Calculated properties

Formula	System	Method	²⁷Al nuclear quadrupole coupling constant (NQCC) [MHz]	net spin within the atom's Voronoi cell [electrons]
aluminum nitride (AlN)	Sc_Al-B_Al associate, charge -1, spin 1/2, about C1 symmetry, nucleus: Al with 4 N at 1.90 to 1.94 Å, 2.84 Å from the atom with the most spin	r²SCAN on HSE06 geometries	-2.01	0.121
alpha-alumina	Si_Al-N_O associate, charge +1, spin 1/2, about C1 symmetry, nucleus: Al with 5 O at 1.82 to 1.99 Å and 1 N at 2.16 Å, 2.16 Å from the atom with the most spin	DD-PBE0 on HSE06 geometries	4.04	0.015